{"compound": "(001) monoclinic YAgS2 surface", "space_group": "C2/m", "system": "slab thickness = 12.2 Å", "method": "HISS+SOC", "remark": "doubtful: it includes the strain energy of another functional's geometry", "specific surface energy [J m-2]": 1.12}
{"compound": "hexagonal Lu5Rh3", "space_group": "P63/mcm", "system": "neutral Va_Lu center (8-fold site), 32-atom supercell", "method": "r2SCAN meta-GGA", "electronic DOS in a window of about ±0.4 eV centered on the Fermi energy [states/eV per atom]": 0.580}